Computed values

HISS predicts that a Si vacancy close to the SiO2/4H-SiC interface, SiO2 covering both polar faces of the 4H-SiC (C-coordinated site (CN = 4) in 4H-SiC, d = 3.8 Å from interface 2, (000-1) C face in contact with SiO2) (remark: one site in one model; the defect moves or rebonds away from this site; the same calculation in HSE06 missed its lab check) has a (+2/+1) charge transition level above the VBM of 4H-SiC of 1.42 eV, a (+1/0) charge transition level above the VBM of 4H-SiC of 2.22 eV and a (0/-1) charge transition level above the VBM of 4H-SiC of 2.07 eV.